Calculated properties

hole-induced peroxide defect (self-trapped holes, net charge +2) in underdense amorphous InGaZnO4 (5.53 g/cm³); DD-PBE0 (remark: a learned potential made the glass; not checked against measurements, and a related check on crystals missed); standard deviation over sites at the top of the valence band of the transition level (+2/0): 0.18 eV; standard deviation over sites at the top of the valence band of the transition level above valence band (+2/0): 0.18 eV